First-principles data

K3BaYZrSb4 (P1) | an independent-particle absorption spectrum (r²SCAN, shifted to HSE06's gap) | calculated offset of the absorption edge above E_g: 0.21 eV
NaB12 (No. 225) | DFT (r2SCAN) | ρ_calc: 2.44 g cm⁻³ | energy above the convex hull of competing phases: 175 meV atom⁻¹ | atomization energy per atom: 5.70 eV/atom | N(E_F): 0.39 per eV per atom
Ga3Ag (No. 166), (10-17)-oriented surface | DFT (r2SCAN) | surface energy σ: 0.61 J m⁻²
LuWB4 (Cmmm) | hybrid DFT (HSE06) | ρ_calc: 10.85 g cm⁻³ | energy above the convex hull of competing phases: 9 meV atom⁻¹
GaHf2Sb (No. 4) | r²SCAN+rVV10 | formation energy from the elements: -0.45 eV/atom
Cu2Be3B (R-3m) | DFT (r2SCAN) | net spin moment: 0.00 Bohr magnetons per atom
In2Sn2Bi (Cmcm) | DFT (r2SCAN) | net spin moment: 0.00 Bohr magnetons per atom
NiMgO3 (No. 148), temperature: 300 | Boltzmann equation in PET-MAD, on a structure that the potential relaxed and DFT didn't | MLIP-BTE fraction of phonon thermal conductivity arising from intermode tunneling at 300 K: 1.12 % | Γ_4ph/Γ_total of heat-carrying modes (300 K, BTE, ML potential): 4.5 % | mean free path above which phonons carry half of the heat at 300 K (Boltzmann transport, machine-learned potential): 55.5 nm | lattice contribution to the a-axis thermal conductivity at 300 K (MLFF + BTE): 25.85 W/mK | BTE-calculated LTC along the b axis at 300 K using a machine-learning force field (MLFF): 25.85 W/mK | lattice thermal conductivity κ_L in the c direction at 300 K from the phonon BTE with a machine learning interatomic potential: 18.64 W/mK